Crystal  Case  Functional  Remark  net growth per cycle of ruthenium at a deposition temperature of 200 °C [atoms/nm²]
Ru(acac)3/purge/O$_{2}$/purge/H$_{2}$/purge recipe for thermal ALD of Ru on Ru(10$\bar{1}$5)  doses: 10 Pa for 2 s then 100 Pa for 10 s then 100 Pa for 10 s, with 5 s purges, acac: acetylacetonate  a mean-field microkinetic model on RPBE//rev-vdW-DF2 (worse than guessing on published processes)  this model missed its lab check; every site acts as a step edge in the model; the precursor already loosens a ligand as it lands; the model has no sink for the precursor's carbon, so any that stays limits growth; self-limited growth  0.33